Task: estimate the AM05 result for ordered Mg0.25Hg0.75O (space group Pm).
Answer: calculated electronic band gap 0.0 eV

Task: estimate the rev-vdW-DF2 result for ordered PdSe0.5S1.5 (space group Pc) (biaxially strained by +1.6% in the (001) plane).
Answer: density of states N(E) averaged over approximately EF ± 0.4 eV 0.173 states/eV per atom, energy relative to the unstrained structure 3.528 meV atom⁻¹ and avg. in-plane stress (+ = tension) 1.874 GPa

Q: What does DFT (r2SCAN) give for InBAsSb (space group P3m1)?
A: The V/N is 23 Å³/atom.

Task: estimate the PET-OMat-S (machine-learned potential) result for CoZnSiO4 (space group Imma) (remark: without LO-TO splitting).
Answer: highest-frequency Γ mode without LO–TO splitting 719 cm^-1